Calculated properties

PdTe5 [No. 10]
functional: r²SCAN+rVV10
density: 7.22 g/cm^3
energy relative to competing phases: 29 meV per atom
cohesive energy: 2.95 eV atom⁻¹
total DOS at the Fermi energy: 0.38 per eV per atom

GaRhTa [No. 194]
functional: r²SCAN+rVV10
density: 13.12 g/cm^3
energy relative to competing phases: 42 meV per atom
cohesive energy: 6.30 eV atom⁻¹
total DOS at the Fermi energy: 0.54 per eV per atom

WYSrKO6 [No. 216]
functional: DFT (r2SCAN)
density: 5.81 g/cm^3
energy relative to competing phases: 25 meV per atom
cohesive energy: 6.14 eV atom⁻¹

ZrCu2Tl2Te4 [No. 21]
functional: r²SCAN+rVV10
density: 7.20 g/cm^3
energy relative to competing phases: 44 meV per atom
cohesive energy: 3.70 eV atom⁻¹